First-principles data

HfSiO4 (I41/amd), (110) surface, 4.6 Å film; vdW-DF-C09 (remark: doubtful: it includes the strain energy of another functional's geometry); surface energy per unit area: 1.75 J/m²
AgAu3Sn (C2/c, no. 15), neutral point defect Va_Ag, simulation box of 30 atoms; DFT (PBEsol); D(E) averaged from about 0.4 eV below to about 0.4 eV above EF: 0.300 states/eV per atom
Ag3Al (P-6m2), (11-20) surface, 8.7 Å film; AM05; D(E) averaged from about 0.2 eV below to about 0.2 eV above EF: 0.332 states/eV per atom
Mo2RuV3 (P4/mmm, no. 123), (110)-oriented surface, 8.5 Å slab; DFT (PBEsol); surface energy per unit area: 3.00 J/m²
Sb2Ti6V (P-62m, no. 189), neutral point defect N_i, simulation box of 27 atoms; DFT (r2SCAN); largest displacement magnitude among host-lattice atoms: 0.415 Å
CsKPdH6 (F-43m); DFT (r2SCAN); effective mass of electrons: 0.80 m_e
BeZnTe2 (Pna21), (010) surface, 12.4 Å film; HSE12; theoretical band gap: 3.13 eV
cubic antiperovskite Ca3GeO, point defect Ba_Ca, 1 out of 21; DFT (r2SCAN); substitutional energy: 1.04 eV
Mg4SnSiO8 (C2/m), neutral Si-on-Mg antisite (4-fold site), 28-atom cell, from the pure elements; SCAN (remark: doubtful: it includes the strain energy of another functional's geometry); energy of formation: 4.66 eV
Mg5Ag6Al (C2/m), neutral Mg vacancy (site 1 of 3), 24-atom cell; HISS; D(E) averaged from about 0.4 eV below to about 0.4 eV above EF: 0.227 states/eV per atom
CNa (Immm, no. 71), point defect Ba_Na, 1 out of 16; DFT (r2SCAN); substitutional energy: 0.88 eV
IrRhSnZn (F-43m, no. 216), (110)-oriented surface, 8.8 Å slab; TM; WF: 4.86 eV
AuNb5Pd4 (P4/mmm, no. 123), (101)-oriented surface, 11.1 Å slab; DFT (r2SCAN); surface energy per unit area: 2.29 J/m²
I6SnSr2 (C2/m, no. 12); rVV10; bulk modulus B0: 15 GPa
cubic BaFeO3, point defect Ta_Ba, 1 out of 8; hybrid DFT (HSE06); D(E) averaged from about 0.4 eV below to about 0.4 eV above EF: 0.077 states/eV per atom; spin polarisation near the Fermi level: 99.97 %; maximum local spin moment: 3.849 μB
Mg2ZnN2 (C2/m), (100) surface, 18.5 Å film; DFT (PBEsol); ionization potential (IP): 4.45 eV